DFT results

crystal & symmetry & case & method & remark & result \\
\hline
YAuAgIn & - & (110) film, about 10 Å thick, with Pd for the outermost Ag & DFT-HSE06 & - & calculated band gap 0.00 eV \\
Pb4Se3 & C2/m & - & DFT-HSE06 & - & density of states within about 0.4 eV of the Fermi level 0.328 states/eV per atom \\
Cd$_2$ZnS$_2$Te & Cm, no. 8 & (0 1 0) surface, film thickness 4.1 Å & DFT (LDA) & doubtful: it includes the strain energy of another functional's geometry & surface energy 0.36 J/m2 \\
AgBF$_4$ & Cmcm, no. 63 & - & DFT-PBEsol & - & calculated widest gap near the Fermi level 2.970 eV; calculated gap between filled and empty levels 2.970 eV \\
Cu$_7$Al$_6$ & R$\bar{3}$m, no. 166 & - & DFT-r2SCAN & doubtful & density of states within about 0.4 eV of the Fermi level 0.290 states/eV per atom \\
K$_2$CuCoH$_6$ & P$\bar{3}$m1, no. 164 & (11$\bar{2}$0) surface, film thickness 5.6 Å & DFT-r2SCAN & - & surface energy 0.39 J/m2 \\
ordered Zn$_{0.3}$Cd$_{0.1}$Hg$_{0.6}$S$_{0.4}$Te$_{0.6}$ & Pm, no. 6 & - & PET-OMat-S+D3(BJ) (machine-learned potential) & - & highest zone-centre vibration of the computed cell 312.6 cm⁻¹ \\
MgPtAl & Pnma, no. 62 & neutral point defect $\mathrm{Va_{Mg}}$, 24-atom supercell, elemental reference states & PET-MAD-S 1.6 (machine-learned potential) & - & formation energy 2.30 eV \\
ordered Hf$_{0.6}$Ti$_{0.4}$S$_2$ & - & point defect $\mathrm{P_{S}}$ (site 3 of 5) in a sheet, 1 out of 20 & DFT-HSE06 & doubtful: the k-mesh, or the interpolation on it, may be too coarse & calculated widest gap near the Fermi level 1.098 eV \\
CoGa$_4$Al & I4/mcm, no. 140 & neutral point defect $\mathrm{Va_{Ga}}$, supercell size: 24 atoms & HISS+SOC & - & density of states within about 0.4 eV of the Fermi level 0.283 states/eV per atom \\
YPd$_2$Sn & - & (110) thin film, t ≈ 7 Å, outermost Pd atoms replaced with Rh & DFT-HSE06 & - & work function 3.77 eV \\
CaWO4 & P2/c & (010) surface, 5.8 Å film & HSE12+SOC & - & ionization energy 8.96 eV \\
ordered Sn$_{0.1875}$Ge$_{0.0625}$Si$_{0.75}$ & Cm, no. 8 & neutral point defect $\mathrm{Va_{Sn}}$ (next to 3 Si and 1 Sn), supercell size: 32 atoms & DFT (LDA) & - & density of states within about 0.4 eV of the Fermi level 0.158 states/eV per atom \\
NbW$_2$MoS$_8$ & Pm, no. 6 & - & r²SCAN+D3(BJ) & - & formation energy -1.09 eV/atom \\
MgAg$_6$Bi & P$\bar{6}$m2, no. 187 & point defect $\mathrm{Li_{Mg}}$, 1 out of 6 & DFT-PBEsol & - & density of states within about 0.4 eV of the Fermi level 0.312 states/eV per atom \\
Y$_3$Tl & R$\bar{3}$m, no. 166 & point defect $\mathrm{In_{Tl}}$, (111)-oriented, in-plane biaxial strain of +0.75%, 1 of 9 sites doped & DFT (LDA) & doubtful: it includes the strain energy of another functional's geometry & substitution energy -0.18 eV \\
ordered Cd$_{0.5}$Zn$_{0.5}$SiAs$_2$ & I$\bar{4}$, no. 82 & - & DFT-HSE06 & - & formation energy -0.24 eV/atom \\
Y$_6$RhZn$_5$ & C2/m, no. 12 & point defect $\mathrm{Au_{Zn}}$ (next to 8 Y and 6 Zn), 1 out of 15 & BEEF-vdW & - & density of states within about 0.4 eV of the Fermi level 0.704 states/eV per atom \\
ordered ZnW$_{0.5}$Mo$_{0.5}$N$_2$ & P$\bar{6}$m2, no. 187 & - & DFT-r2SCAN & - & calculated smallest direct gap 1.724 eV \\
Ca3Pd8Au & Cm & neutral Pd vacancy (site 1 of 4), 36-atom cell & MS-PBEl & - & density of states within about 0.4 eV of the Fermi level 0.573 states/eV per atom \\
Au$_3$Sb$_2$ & P2$_1$/c, no. 14 & neutral point defect $\mathrm{Va_{Sb}}$, supercell size: 30 atoms & DFT-HSE06 & - & density of states within about 0.4 eV of the Fermi level 0.322 states/eV per atom \\
ordered Cu$_5$Hg$_2$Al$_{0.5}$Ga$_{0.5}$ & Cmmm, no. 65 & - & mBEEF & doubtful: it includes the strain energy of another functional's geometry & energy of mixing from Cu5Hg2Al and Cu5Hg2Ga in the I4/mmm structure 0.117 meV/atom \\
ZrTaAlC & P6$_3$mc, no. 186 & (10$\bar{1}$0) surface, film thickness 8.2 Å & DFT-r2SCAN & - & surface energy 2.66 J/m2 \\
Pd12Ag3Cu & P4/mmm & neutral Pd-on-Ag antisite (site 1 of 2), 32-atom cell, from the pure elements & DFT-r2SCAN & - & formation energy 0.18 eV \\